Crystal  Symmetry  Case  Method  Remark  d$_{NN}$(P), bulk, q = 0 [angstrom]  net charge on the phosphorus atom from Löwdin population analysis, for the bulk defect with total charge 0 [e]  Relaxation volume Ω$_{rel}$ in the bulk for charge state 0 [Å³]
cubic gallium arsenide (GaAs)  F$\bar{4}$3m  P_As substitutional defect in the As core of a pure-edge Lomer dislocation, Burgers vector 1/2⟨110⟩, line along ⟨110⟩, glide plane (001), core structure: 5/7 ring, one defect per 16.0 Å of line  r²SCAN  the crystal between the cell's cores is strongly sheared  2.39  -0.07  -5.4
cubic gallium antimonide (GaSb)  F$\bar{4}$3m  P_Sb substitutional defect at a 90° Shockley partial with Ga core, Burgers vector 1/6⟨112⟩, line along ⟨110⟩, glide plane (111), core structure: glide set, with the double-period reconstruction, one defect per 17.3 Å of line  r²SCAN  -  2.43  -0.05  -19.8